Computed values

A15 Nb3Ge, ε_biax = +2% in the (110) plane by r²SCAN => theoretical energy band gap 0.00 eV [measured: unstrained Nb3Ge (A15, Pm-3n): band gap = 0 eV (a metal, no gap)]
indium gallium aluminum oxide In2GaAlO6 (R3) by HSEsol => theoretical energy band gap 3.46 eV
gallium aluminum arsenide Ga2Al3As5 (I-4m2), at 6 GPa by PBE => theoretical energy band gap 1.30 eV
intermetallic Ag2CuAl (P2/m) by PBEsol => theoretical energy band gap 0.00 eV